First-principles data

- zinc blende SiGe, V_{Ge}–P_{Ge} complex, chemically ordered alloy: DFT-r2SCAN (remark: P_Ge–v_Ge(0) can rearrange into a lower defect; P_Ge–v_Ge can rearrange into a lower defect; v_Ge(-1) can rearrange into a lower defect) association energy (P_{Ge}^{•} + V_{Ge}′ -> (P_{Ge}–V_{Ge})^{×}, > 0 is attractive) 0.51 eV
- monoclinic Ba3V4O13 in #15, (20-1) face, O-terminated, with O and VO3 beneath, from the bulk band edges: DFT-HSE06 electron affinity χ 3.97 eV
- tetragonal Zn3P2S8 in #118, As_{S} center, atomic position 8i: 0.02, 0.75, 0.86: r2SCAN with HSE06 band edges free-to-bound emission linewidth at room temperature (electron capture in charge state 0) 0.43 eV
- Ag2BeGeSe4 in I-4, V on Ge's site, in the growth that favours it most: r2SCAN with HSE06 band edges defect formation energy at the valence band maximum (q = +1) 0.26 eV, defect formation energy at the valence band maximum (q = 0) 0.67 eV, defect formation energy at the valence band maximum (q = -1) 1.61 eV
- FeCoB in Fmmm, (010) surface, ending in 2 Co over Fe: DFT-r2SCAN electron work function 4.91 eV
- FexMn1−xPt (x = 0.5) in #123, random solid solution: DFT-r2SCAN (remark: One of its two starts of the spins gave no result, and may have been far lower, so its energies are only upper limits) average sphere-integrated spin moment magnitude per Fe atom 3.19 μB, average sphere-integrated spin moment magnitude per Mn atom 4.02 μB
- 4H-silicon carbide in #186, N_{i} center: r2SCAN with HSE06 band edges 0–0 transition energy for electron capture starting from charge state +1 2.13 eV, relaxation energy E_rel (electron capture, initial charge +1) 0.44 eV, average phonon energy ⟨ħω⟩ for electron trapping at a defect of charge +1 114 meV, lower bound on the Huang–Rhys factor S for electron capture in charge state +1 3.8, classical nonradiative multiphonon (NMP) barrier for electron capture in charge state +1 1.64 eV, PL peak position for radiative electron capture by the +1 charge state 1.69 eV
- trirutile zinc tantalate, Co_{Zn} center: r2SCAN with HSE06 band edges (remark: further charges may be stable) free-to-bound emission linewidth at room temperature (electron capture in charge state +1) 0.55 eV
- MnP-type PdSi in Pnma, (100) surface, ending in Si over 2 Pd: DFT-r2SCAN electron work function 5.00 eV
- tetragonal Ag2GaAlS4 in #82, Mg_{Ga} center, Δμ at the growth limit of lowest defect ΔHf: r2SCAN with HSE06 band edges (remark: further charges may be stable) E_form (EF at midgap) 0.12 eV
- Sr3ZnGa in Cmcm: r2SCAN+rVV10 exfoliation energy (E_exf) 49.5 meV/Å², E_exf 151 meV per atom, density of states D(EF) of the free-standing layer 0.64 per eV per atom, monolayer work function 2.83 eV, single-layer total magnetization 0.49 μB per formula unit
- wurtsalt ZnZrN2, V_{N} center, 1c position, (x, y, z) = (2/3, 1/3, 0.19): DFT-HSE06 (remark: further charges may be stable) (−1/0) CTL above the VBM 2.76 eV, (−1/0) CTL below the CBM 0.45 eV, (−3/−1) CTL above the VBM 3.01 eV, (−3/−1) CTL below the CBM 0.20 eV